According to r²SCAN, cubic ScZrPd2 (Fm-3m) has a bare plasma frequency ω_pl of 5.34 eV, a r.m.s. Fermi speed of 4.97 ×10⁵ m/s and a figure of merit ρ_0λ of 9.06 ×10⁻¹⁶ Ω m².
At the r²SCAN level, orthorhombic W6MoCr (Cmmm) shows a bare plasma frequency ω_pl of 5.89 eV, a r.m.s. Fermi speed of 7.15 ×10⁵ m/s, a figure of merit ρ_0λ of 10.9 ×10⁻¹⁶ Ω m², a plasma frequency along the direction where it is lowest of 5.76 eV, a maximum plasma frequency of 5.96 eV and a resistivity scaling figure of merit ρλ for the best axis of 10.6 ×10⁻¹⁶ Ω m².
At the r²SCAN level, monoclinic La3Ga4Si4 (C2/m) shows a bare plasma frequency ω_pl of 4.24 eV, a r.m.s. Fermi speed of 6.46 ×10⁵ m/s, a figure of merit ρ_0λ of 20.0 ×10⁻¹⁶ Ω m², a plasma frequency along the direction where it is lowest of 2.52 eV, a maximum plasma frequency of 4.88 eV and a resistivity scaling figure of merit ρλ for the best axis of 15.4 ×10⁻¹⁶ Ω m².
At the r²SCAN level, tetragonal ScIn2Al (P4/mmm) shows a bare plasma frequency ω_pl of 5.90 eV, a r.m.s. Fermi speed of 8.07 ×10⁵ m/s, a figure of merit ρ_0λ of 12.6 ×10⁻¹⁶ Ω m², a plasma frequency along the direction where it is lowest of 5.69 eV, a maximum plasma frequency of 6.00 eV and a resistivity scaling figure of merit ρλ for the best axis of 12.2 ×10⁻¹⁶ Ω m².
According to r²SCAN, orthorhombic Y2RhPt (Amm2) has a bare plasma frequency ω_pl of 4.15 eV, a r.m.s. Fermi speed of 5.19 ×10⁵ m/s, a figure of merit ρ_0λ of 15.8 ×10⁻¹⁶ Ω m², a plasma frequency along the direction where it is lowest of 3.49 eV, a maximum plasma frequency of 4.57 eV and a resistivity scaling figure of merit ρλ for the best axis of 13.6 ×10⁻¹⁶ Ω m².
At the r²SCAN level, tetragonal Ti6CSb2 (I4/mmm) shows a bare plasma frequency ω_pl of 1.79 eV, a r.m.s. Fermi speed of 1.79 ×10⁵ m/s, a figure of merit ρ_0λ of 30.3 ×10⁻¹⁶ Ω m², a plasma frequency along the direction where it is lowest of 1.76 eV, a maximum plasma frequency of 1.87 eV and a resistivity scaling figure of merit ρλ for the best axis of 28.8 ×10⁻¹⁶ Ω m².
At the r²SCAN level, orthorhombic La4Pd3Au (Pmm2) shows a bare plasma frequency ω_pl of 4.20 eV, a r.m.s. Fermi speed of 4.73 ×10⁵ m/s, a figure of merit ρ_0λ of 13.8 ×10⁻¹⁶ Ω m², a plasma frequency along the direction where it is lowest of 3.35 eV, a maximum plasma frequency of 4.98 eV and a resistivity scaling figure of merit ρλ for the best axis of 9.91 ×10⁻¹⁶ Ω m².
According to r²SCAN, orthorhombic ZrCo6Ge6 (Immm) has a bare plasma frequency ω_pl of 2.94 eV, a r.m.s. Fermi speed of 2.76 ×10⁵ m/s, a figure of merit ρ_0λ of 18.9 ×10⁻¹⁶ Ω m², a plasma frequency along the direction where it is lowest of 1.68 eV, a maximum plasma frequency of 4.37 eV and a resistivity scaling figure of merit ρλ for the best axis of 9.67 ×10⁻¹⁶ Ω m².